Simulation summary

compound	space group	case	functional	result
NbV3S4Se4	P3m1	on the lattice of NbMo3S4Se4	PBE+D3(BJ)	magnetization M 0.22 μB per atom
monoclinic CoGe	-	biaxial ε∥ = +3%, (001) plane	PBE	first-shell Ge bond distance (max.) 2.620 Å; lattice strain Δd/d0 of the (001) planes -1.770 %